GGA-PBEsol gives NbTiSi2 in Amm2 a ν_H of 0.265, a polycrystalline P-wave velocity of 7.476 km s⁻¹, a S-wave velocity of the polycrystalline material of 4.227 km s⁻¹ and a θ_D^el of 570.1 K.

PET-MAD-S 1.6+D3(BJ) (machine-learned potential) gives ordered Ga0.5Al0.5Te0.125Se0.875 in P3m1 (-1% [11-20] uniaxial strain) a frequency of the lowest Γ-point optical mode (negative values denote imaginary frequencies) of 12.21 cm-1.